compound, symmetry, functional, CBM effective mass [mₑ]
YTa3O9, P21/m, DFT-r2SCAN, 1.10